Calculated properties

TiV4Si3 (I4/mcm) | rVV10 | electronic density of states near the Fermi level (within about 0.4 eV): 0.833 states/eV per atom
AgYS2 (R-3m), in the KYS2 lattice | PBE | conduction-band effective mass: 0.22 m0